Calculated properties

According to r²SCAN, AlIr2Mo (#123) has a field gradient Vzz (Ir) of 11.8 ×10²¹ V/m², a field gradient's asymmetry (Ir) of 0.00, a quadrupole coupling size (Ir) of 232 MHz and a highest NQR line (Ir) of 116 MHz.
According to DD-RSH-CAM, H_i in Pd3Rb2Se4 (#70) has a transition level above valence band (+1/0) of 1.23 eV and a transition level below conduction band (+1/0) of 0.83 eV.